Calculated properties

Task: estimate the HSE06 result for Se2 Ta1 (Pm, No. 6).
Answer: calculated min. direct gap 0.59 eV

Task: estimate the HSE06 result for TlAg2CrF8 (P2/m).
Answer: calculated min. direct gap 2.11 eV and calculated E_g (with SOC) 2.09 eV

Task: estimate the r2SCAN+rVV10 result for Ca1 I8 Li3 Tl3 (R-3m, No. 166).
Answer: calculated min. direct gap 3.17 eV and calculated E_g (with SOC) 2.05 eV

Q: What does HSE06 give for Ca1 O8 P2 Pa1 (P-1, No. 2)?
A: The calculated min. direct gap is 3.11 eV.